First-principles data

[RPBE] ZrSi2 (Cmcm), B at the Si position, Si 4c site with nearest-neighbor Si at 2.39 Å (remark: not checked against measurements): E_f − E_f,min for B sites, Si-rich limit bounded by zero native defect formation energy = 0.13 eV